Calculations on a Zn atom (bonded to 4 O at 1.91 to 2.00 Å) in amorphous InGaZnO4 of low density (4.75 g/cm³) (defect-free, quenched sample 1) with LAK on r2SCAN geometries (remark: such values missed their lab check; a learned potential made the glass) yield a quadrupole coupling C_Q of ⁶⁷Zn of -13.7 MHz.
With HSE06 on r2SCAN geometries, we obtain for a Zn atom (bonded to 5 O; 3.52 Å from the defect) at an O vacancy holding one H (charge -1; as H on metal; the missing O was bonded to 4 Zn; nearest metals Zn at 1.5 Å, Zn at 1.7 Å, In at 2.1 Å, Zn at 2.7 Å and Zn at 3.3 Å) in amorphous In-Ga-Zn oxide (In:Ga:Zn = 1:1:4) (remark: such values missed their lab check; a learned potential made the glass; it may ionize in a larger cell; metals trap two of the electrons, and in HSE06 such forms are almost never as stable as charge +1) a quadrupole coupling C_Q of ⁶⁷Zn of -8.9 MHz.
With HSE06 on r2SCAN geometries, we obtain for a Zn atom (with a share of the trapped electrons; neighbours O at 2.00, 2.01 and 2.04 Å; nearest metal Zn at 2.59 Å; 1.8 Å from the defect) at an O vacancy (charge 0; the missing O was bonded to 1 In and 3 Zn; nearest metals Zn at 1.4 Å, Zn at 1.8 Å, Zn at 1.9 Å, In at 2.3 Å and Zn at 3.0 Å) in amorphous In-Zn oxide (In:Zn = 1:1) (remark: such values missed their lab check; a learned potential made the glass) a quadrupole coupling C_Q of ⁶⁷Zn of 19.4 MHz and a field-gradient asymmetry η of 0.56.